Computed values

Crystal; Symmetry; System; Method; Remark; Result
Ca5Ag4Zn; P4/mmm; (101) surface, 7.2 Å film; HSE06; -; density of states within about 0.2 eV of the Fermi level 0.473 states/eV per atom
PdAuSnBi; P3m1; (11-20) surface, 8.6 Å film; BLYP; -; density of states within about 0.2 eV of the Fermi level 0.505 states/eV per atom
CaLa4N4; I4/m, #87; (001) surface plane, 7.9 Å film; SG4; -; density of states within about 0.2 eV of the Fermi level 0.678 states/eV per atom
CaVGe3; P63/mmc; (10-10) surface, 21.3 Å film; r2SCAN; -; density of states within about 0.2 eV of the Fermi level 0.314 states/eV per atom
Nb2Ta9; C2/m, #12; (110) surface plane, 8.9 Å film; r2SCAN; -; density of states within about 0.2 eV of the Fermi level 1.133 states/eV per atom
LaNi3Si2; P6_3/mmc, #194; (10-10) surface plane, 6.8 Å film; r2SCAN; -; density of states within about 0.2 eV of the Fermi level 0.575 states/eV per atom
In2Pd3Sb; -; (110)-oriented slab, about 12 Å thick (on the ordered crystal's own axes), with Tl for the outermost In; optB88-vdW; -; density of states within about 0.2 eV of the Fermi level 0.460 states/eV per atom
Ag3Al5; P4/mmm, #123; (110) surface plane, 6.1 Å film; PBEsol; doubtful; density of states within about 0.2 eV of the Fermi level 0.337 states/eV per atom
Al2Au2Sr; P4/nmm, #129; (100) surface plane, 6.7 Å film; N12; doubtful; density of states within about 0.2 eV of the Fermi level 0.508 states/eV per atom
Co4FeNi7; P-1, #2; (001) surface plane, 18.0 Å film; LDA; -; "density of states within about 0.2 eV of the Fermi level 1.173 states/eV per atom; spin polarisation near the Fermi level -70.00 %; largest spin moment on one atom 2.718 μB"
MoVC2; P-3m1; (10-10) surface, 5.0 Å film; r2SCAN; -; density of states within about 0.2 eV of the Fermi level 0.458 states/eV per atom
GaSbSn2; I-42d, #122; (110) surface plane, 6.7 Å film; HSE06; -; density of states within about 0.2 eV of the Fermi level 0.164 states/eV per atom
Al5CuNi2Ti2; P4/mbm, #127; (100) surface plane, 17.4 Å film; HSE06; -; density of states within about 0.2 eV of the Fermi level 0.300 states/eV per atom
Mn3Sn2; -; (10-11)-oriented slab, about 9 Å thick; PBEsol; "not the ground state; doubtful"; "density of states within about 0.2 eV of the Fermi level 0.963 states/eV per atom; spin polarisation near the Fermi level 26.97 %; largest spin moment on one atom 2.022 μB"
Ba2AgO4; I4/mmm; -; LDA; -; density of states within about 0.2 eV of the Fermi level 0.411 states/eV per atom
MnSe4Sn; C2/m, #12; free-standing 2D crystal, 1 layer; optB86b-vdW; -; "density of states within about 0.2 eV of the Fermi level 0.251 states/eV per atom; spin polarisation near the Fermi level 1.00 %; largest spin moment on one atom 2.991 μB"
AgAuZr2; I4/mmm, #139; (100) surface plane, 8.5 Å film; mTASK; doubtful; density of states within about 0.2 eV of the Fermi level 0.994 states/eV per atom
CoNi2Zn; I4/mmm, #139; -; HSE12; -; "density of states within about 0.2 eV of the Fermi level 0.281 states/eV per atom; spin polarisation near the Fermi level -19.54 %; largest spin moment on one atom 2.113 μB"
Al6CoGa2; Immm, #71; -; r2SCAN+rVV10; -; density of states within about 0.2 eV of the Fermi level 0.222 states/eV per atom
InNi4Sn6; I-42m, #121; (001) surface plane, 4.7 Å film; HSE06; -; density of states within about 0.2 eV of the Fermi level 0.380 states/eV per atom
AlBa2; P-62m, #189; (10-10) surface plane, 22.7 Å film; LDA; -; density of states within about 0.2 eV of the Fermi level 1.007 states/eV per atom
CaZn; Pm-3m, #221; (110) surface plane, 10.2 Å film; LDA; -; density of states within about 0.2 eV of the Fermi level 0.852 states/eV per atom
YPt2In; -; (010) film, about 9 Å thick (on the ordered crystal's own axes); LDA; -; density of states within about 0.2 eV of the Fermi level 0.459 states/eV per atom
Ag8Sb; I4/mmm, #139; (100) surface plane, 4.3 Å film; HSE06; -; density of states within about 0.2 eV of the Fermi level 0.369 states/eV per atom